A Br atom (bonded to Ti, and to Al of the surface; Br-Ti 2.77 Å, Br-surface Al 2.39 Å; one of 2 alike) of intact adsorbed TiBr4 on bare alpha-Al₂O₃ (0001) (areal coverage of 0.73 per square nanometer) was studied in HSE06 ΔSCF on r2SCAN+rVV10 geometries (remark: its lab check passed, but had no case like this; partly dissociated, with a bond stretched by over 18%), where its core-level Br 3d5/2 binding energy (from the vacuum level of the adsorbate-free surface, calibrated to one measured line) equals 74.40 eV. A Ge atom occupying a Zr lattice site neighboring an Y atom occupying a Zr lattice site (Ge_Zr–Y_Zr) in monoclinic ZrO₂ (P2₁/c) (charge 0, spin 1/2, about C1 symmetry, nucleus: O with 3 Zr at 2.06 to 2.15 Å, 2.76 Å from the atom with the most spin) was studied in HSE06 hybrid DFT (remark: a lower, rearranged state exists), where its principal ¹⁷O hyperfine value (smallest in size) equals -0.25 MHz, its principal ¹⁷O hyperfine value (middle in size) equals -0.38 MHz, its principal ¹⁷O hyperfine value (largest in size) equals -9.31 MHz and its core-polarization part of the isotropic ¹⁷O hyperfine coupling equals 2.34 MHz. A Ga atom (bonded to 5 O; 3.22 Å from the defect) at interstitial H (charge -1; as H on metal; nearest metals Ga at 1.5 Å, Ga at 2.2 Å, Ga at 2.7 Å, Ga at 2.8 Å and Ga at 2.9 Å) in Ga₂O₃ in the amorphous state was studied in r2SCAN meta-GGA (remark: such values missed their lab check; a learned potential made the glass; usually not the lowest form at this charge), where its quadrupole coupling C_Q of ⁷¹Ga equals -13.2 MHz and its field-gradient asymmetry η equals 0.62. Within optB88-vdW//rev-vdW-DF2, the elementary step HCN* + * → CN* + H* on Ni₂Al₃(10-11) with Al termination (remark: the same calculation in rev-vdW-DF2 missed its lab check) is found to have an activation barrier from the adsorbed reactant of 1.41 eV and an energy of the transition state relative to the gas-phase reactant of -1.13 eV. Within spin-polarized r2SCAN+rVV10 on geometries relaxed without spin, an MFM capacitor at V = 0 (film: Pca21 HfO₂ (001), both electrodes: TiN (111) with Ti termination) (8 cation planes thick, rock-salt TiN strained to fit the film, abrupt single-domain model, polarization counted from cubic fluorite, with 1/2 O removed and 1/2 F added for each outermost cation at its top interface) (remark: not checked against measurements) is found to have an energy difference between the polarities (polarized up minus down) of -0.21 J/m². the Ta(NH₂)Br₄ + NH₃ → Ta(NH₂)₂Br₃ + HBr TS (protolysis, gas phase) (step 2 of the 2-step path with 2S+1 = 1) was studied in ωB97X-D3(BJ), where its magnitude of the imaginary frequency equals 641 cm-1 and its total Hirshfeld charge on the first reactant's atoms equals -0.08 e. Boron trapped by the silicon vacancy in MoSi₂ (I4/mmm) (B coordination: 5 Si + 5 Mo) was studied in PBEsol on rescaled r2SCAN geometries (remark: not checked against measurements), where its binding energy of interstitial B to the vacancy (positive if they attract, without zero-point energy) equals 2.93 eV and its binding energy of interstitial B to the vacancy (positive if they attract, with zero-point energy from r2SCAN) equals 2.99 eV. Zn on Sn's site next to interstitial H in rutile SnO2 (P42/mnm) (charge 0, spin 1/2, about C1 symmetry, nucleus: Sn with 6 O at 2.05 to 2.08 Å, 4.8 Å from the atom with the most spin) was studied in HSE06 hybrid DFT (remark: the isotropic part lacks core polarization), where its isotropic ¹¹⁹Sn hyperfine coupling a equals 12.3 MHz and its axial ¹¹⁹Sn hyperfine coupling b (A∥ = a + 2b) equals -0.83 MHz. A gain peak (mostly the O-H stretch of weakly hydrogen-bonded OH bonded to Si; the higher in wavenumber of 2 such) in the infrared difference spectrum (after less before, reacting groups only, field normal to the surface, 20 cm-1 line width) of the step O-H* + HfCp2Me2 → O-Hf(C5H5)2Me* + CH4 on α-cristobalite SiO₂(101) slab bearing 4.9 single silanols (≡Si-OH) per square nanometer of surface (lateral cell size 1.6 nm²) was studied in r2SCAN+rVV10 (remark: not checked against measurements; the product may have lower forms), where its infrared intensity gained (per cell, as that of one line of the same height) equals 53 km/mol. An O atom (bonded to 4 In; 1.73 Å from the defect) at an O vacancy (charge +2; the missing O was bonded to 4 In; nearest metals In at 2.1 Å, In at 2.3 Å, In at 2.6 Å, In at 2.7 Å and In at 3.3 Å) in In₂O₃ in the amorphous state was studied in r2SCAN meta-GGA (remark: not checked against measurements; a learned potential made the glass; without the cell's charged background, about 0.2 eV higher per unit of positive charge; with the core hole its sign may differ), where its initial-state O 1s binding-energy shift (relative to its element's mean in the defect-free film) equals 0.12 eV and its initial-state O 1s binding-energy shift (relative to the same atom without the defect) equals 0.42 eV. Within r2SCAN+rVV10, a surface Pt atom (bonded to 9 Pt, and to C and Co of the adsorbate; 0.2 Å above the adsorbate-free surface's top heavy atom) beside the adsorbed product of the step Co(C5H5)(CO)* → Co(C5H5)* + CO* (earlier: CoCp(CO)2 dissociates at its bond to CO) on bare Pt(111) (coverage 0.94 per nm²) (remark: the program warned about the relaxation's electronic state; the product may have lower forms) is found to have a shortest bond length Pt-Pt of 2.74 Å, a longest bond length Pt-Pt of 2.92 Å, a bond length Pt-C (to the adsorbate) of 2.13 Å and a bond length Pt-Co (to the adsorbate) of 2.54 Å. Within HSE06 hybrid DFT, a B atom occupying a Mg lattice site neighboring a Na atom occupying a Mg lattice site (B_Mg–Na_Mg) in MgO (most stable geometry for each charge state) (remark: the supercell may bias an open shell's anisotropy; not checked against measurements) is found to have a lowest principal value of the elastic dipole (positive if it expands the crystal) (charge -1, Fermi level at the valence band top) of 3.2 eV, a middle principal value of the elastic dipole (positive if it expands the crystal) (charge -1, Fermi level at the valence band top) of 5.2 eV and a highest principal value of the elastic dipole (positive if it expands the crystal) (charge -1, Fermi level at the valence band top) of 13.9 eV.